Simulation summary

| Compound | Symmetry | Method | Result |
|---|---|---|---|
| Y5HfRh6 | Immm | r2SCAN | Y 4d PDOS at E_F (states/eV/Y atom) 0.34; Hf 5d PDOS at E_F (states/eV/Hf atom) 0.43; Rh 4d PDOS at E_F (states/eV/Rh atom) 0.51 |
| Cs3AcBi2Te6 | C2/m | r²SCAN+rVV10 | mean Bader atomic volume of cesium 41.2 Å^3; mean Bader atomic volume of bismuth 27.2 Å^3; mean Bader atomic volume of actinium 28.0 Å^3; mean Bader atomic volume of tellurium 49.9 Å^3 |
| Rb2Fe2Cl7 | C2/m | r²SCAN+U+rVV10 | energy above hull (E_hull) 104 meV/atom; mass density 2.50 g/cm3 |
| AgPdCrO4 | Imma | r²SCAN+U | total magnetic moment per atom 0.00 Bohr magnetons per atom |
| La2Fe2C3 | C2/m | r2SCAN | d ln M/d ln V 3.07; hydrostatic bulk modulus 100 GPa |
| MnNi6Ir | P4/mmm | r2SCAN | mean Bader atomic volume of manganese 10.3 Å^3; mean Bader atomic volume of nickel 11.0 Å^3; mean Bader atomic volume of iridium 16.1 Å^3 |
| SrCaTiO4 | I4mm | r2SCAN | electron band mass 0.67 m₀ |
| Ba3WO6 | P2_1/c | r²SCAN with spin–orbit coupling | VB spin splitting 0.00 meV; valence-band spin-splitting coefficient α 0.00 eV Å; conduction-band spin splitting Δ_c 0.00 meV; spin-splitting strength α in the conduction band 0.00 eV Å |
| Mg5InSn6 | Immm | r2SCAN | volume 24.0 Å³/atom |
| monoclinic SiP2O7 | - | r2SCAN | compression modulus 69 GPa |
| BaPb | Cmcm | r2SCAN | elastic constant C44 11.9 GPa; elastic constant C55 28.9 GPa; elastic constant C66 9.5 GPa |
| La2YTe4 | I-42d | r²SCAN+rVV10 | principal component of the electric field gradient at the lanthanum site 4.11 ×10²¹ V/m²; (V_xx − V_yy)/V_zz at the La site 0.45; La quadrupolar coupling magnitude 20.5 MHz; highest NQR transition frequency for La 4.30 MHz; principal component of the electric field gradient at the yttrium site 5.17 ×10²¹ V/m²; (V_xx − V_yy)/V_zz at the Y site 0.00 |
| CaInIrO6 | P-31c | HSE06 | calculated energy gap for one spin direction 0.99 eV |
| Sc2HfZr5 | I4mm | r2SCAN | N(E_F) including spin-orbit coupling 1.07 per eV per atom; cohesive energy with SOC 5.17 eV/atom |
| CaAuAl | Pnma | r2SCAN | Al quadrupolar coupling magnitude 3.08 MHz; highest NQR transition frequency for Al 0.844 MHz |
| C28H28CoN2O6 | P-1 | r²SCAN+rVV10 | separation of the two highest valence bands in the VBM spin channel 0.37 eV; energy offset to the valence-band maximum of the other spin channel 0.35 eV |